Simulation summary

DFT (PBEsol) run on PdCa2H4 (I4/mmm) finished: compression modulus = 52 GPa